Within DFT (PBEsol), a sheet of MoW3Te8 is found to have a workfunction of 4.46 eV.
A 2D form of V2CO2 [No. 119] (number of layers: 1) was studied in DFT-LDA (remark: doubtful: it includes the strain energy of another functional's geometry), where its E_form equals -1.36 eV atom⁻¹.
Measurements on Bi (A7, R-3m) find a work function of 4.36 eV (photoelectric). Within DFT (PBEsol), a (11-20)-oriented surface of rhombohedral bismuth [No. 166] (d_slab = 18.1 Å) is found to have a workfunction of 4.14 eV.
Within r2SCAN meta-GGA, Sn4PbGeTe6 [No. 12] is found to have an E_form of -0.25 eV atom⁻¹.
A slab cut parallel to the (100) plane of Mg5ZnO6 (thickness ≈ 13 Å) was studied in HSE06@PBE, where its valence band maximum below the vacuum level equals 6.47 eV.
Within r2SCAN meta-GGA, Na2Ta2S5O [No. 139] (remark: doubtful: it includes the strain energy of another functional's geometry) is found to have a mixing enthalpy with respect to Pm-3m NaTaO3 and Pm-3m NaTaS3 of 30.13 meV/atom.
Within r²SCAN+D3(BJ), a slab cut parallel to the (10-10) plane of ScCuSi (thickness ≈ 11 Å, indices referred to the ordered cell, Mg substituted for the outermost Sc) is found to have a workfunction of 4.00 eV.
When bulk MgCl2 (R-3m) is measured, the band gap is 9.2 eV. Within LDA (VWN), a 2D form of α-magnesium chloride [No. 166] (3-layer) is found to have a calculated VBM–CBM gap of 5.45 eV.
Ta5NbO9Se3 [P31m] was studied in PBE+D3(BJ), where its N(E) within ~0.4 eV of EF equals 0.691 states/eV per atom.
molybdenum dioxide [No. 227] was studied in BLYP, where its calculated VBM–CBM gap equals 0.00 eV.
Within r2SCAN meta-GGA, Ta4NbMoC6 [No. 8] is found to have a density of 12.32 g cm⁻³, a nearest-neighbor distance averaged over all atoms of 2.197 Å, a cell length a of 13.74 Å, a b lattice parameter of 3.153 Å, a lattice constant c of 6.295 Å and an angle between the a and c axes of the conventional cell of 103.3 °.
calcite-type GaBO3 [R-3c] was studied in DFT (PBEsol), where its calculated widest DOS gap near the Fermi level EF equals 4.164 eV and its calculated HOMO-LUMO gap equals 4.164 eV.
A neutral N vacancy in a sheet of boron nitride (supercell of 32 atoms at an in-plane biaxial strain of +1.6%) was studied in PBE0@PBE, where its calculated widest DOS gap near the Fermi level EF equals 3.667 eV, its calculated HOMO-LUMO gap equals 1.742 eV, its net spin magnetic moment per cell equals 1 μB and its maximum atom-resolved spin moment equals 0.042 μB.
A slab cut parallel to the (0001) plane of vanadium disilicide (thickness ≈ 8 Å) was studied in DFT (PBEsol) (remark: doubtful), where its N(E) within ~0.2 eV of EF equals 0.985 states/eV per atom.
Within WC, InGa5AsP2Sb3 [No. 8] is found to have a mean atomic volume of 25.9 Å³ per atom.
The (100) surface of YNbO4 [P21] (10.2 Å film) was studied in DFT (PBEsol), where its surface formation energy equals 1.05 J/m2.